DFT results

Formula & Space group & System & Method & Remark & Work function [eV] & experiment \\
\hline
CSi$_{2}$ & Imma & (110) face, 11.3 Å thick layer & PBEsol & - & 4.72 & - \\
CuAl2S4 & R3m & sheet, 1 layer & PBE+D3(BJ) & doubtful & 6.61 & - \\
HfN (hafnium(III) nitride) & P6$_{3}$mc & (11$\bar{2}$0) face, 3.5 Å thick layer & rev-vdW-DF2 & - & 3.57 & HfN (Fm-3m): work function = 3.7 eV \\
ZrTi$_{2}$FeNi$_{2}$ intermetallic & P2$_{1}$/m & (010) face, 8.2 Å thick layer & PBEsol & doubtful & 4.16 & - \\
Ta$_{6}$CN$_{5}$ & Amm2 & (010) face, 13.7 Å thick layer & r2SCAN & - & 4.65 & - \\
YB$_{4}$ (yttrium tetraboride) & P4/mbm & (100) face, 14.0 Å thick layer & LDA & - & 3.99 & YB4 (phase not stated): work function = 3.45 eV (1890 K, effective work function, approximate, thermionic emission) \\
WGeSi & I4mm & (110) face, 7.0 Å thick layer & RPBE & - & 4.42 & - \\
AgCu$_{2}$Sn intermetallic & P2$_{1}$/m & (010) face, 4.5 Å thick layer & revPBE & - & 4.16 & - \\
titanium cobalt palladium germanide (Ti$_{3}$CoPd$_{2}$Ge$_{3}$) & Amm2 & (010) face, 17.2 Å thick layer & WC & - & 3.71 & - \\
tungsten arsenide (WAs) & P6$_{3}$mc & (10$\bar{1}$0) face, 5.2 Å thick layer & LDA & - & 5.01 & - \\
Ni$_{2}$Cu$_{3}$ intermetallic & - & thin film exposing the (001) face, thickness ≈ 13 Å, indexed as {110} in the underlying cubic cell, Ir substituted for the outermost Ni & PBEsol & - & 5.59 & - \\
B1 tin monocarbide & - & (001) face, 11.9 Å thick layer & PBE+SOC & - & 4.13 & - \\
MnFeNi$_{2}$ intermetallic & Pmmm & (110) face, 8.3 Å thick layer & WC & - & 4.69 & - \\
WAl$_{2}$ intermetallic & Cmmm & (100) face, 7.3 Å thick layer & optB88-vdW & - & 4.34 & - \\
strontium copper oxide (Sr$_{2}$CuO$_{4}$) & I4/mmm & (001) face, 18.1 Å thick layer & PBE & - & 3.42 & - \\
niobium tungsten sulfide (NbWS$_{4}$) & C2/m & two-dimensional crystal, 1 ML & PBE+D3(BJ) & - & 5.85 & - \\
tantalum molybdenum carbide (TaMoC$_{2}$) & Imm2 & (100) face, 4.4 Å thick layer & r2SCAN & - & 4.10 & - \\
fcc copper & - & (001) face, 10.9 Å thick layer & PBEsol+D3(BJ) & - & 4.33 & work function = 4.6 eV (single crystal, (001) face) \\
Janus PtSSe & P3m1 & two-dimensional crystal, 3L & PBE+D3(BJ) & doubtful & 5.58 & - \\
GdPt$_{3}$ intermetallic & - & thin film exposing the (111) face, t ≈ 9 Å, outermost Gd atoms replaced with La & PBEsol & - & 3.56 & - \\
FeCoPtNi & Pmm2 & (110) surface, 8.4 Å film & PBEsol & - & 5.21 & - \\
NiFe intermetallic & Pmma & (001) face, 8.6 Å thick layer & r2SCAN & - & 4.60 & - \\
HfTaN2 & P-6m2 & (11-20) surface, 9.0 Å film & PBEsol & - & 4.16 & - \\
RuCuAl$_{4}$ intermetallic & P4/nmm & (100) face, 4.1 Å thick layer & r²SCAN+SOC & - & 4.44 & - \\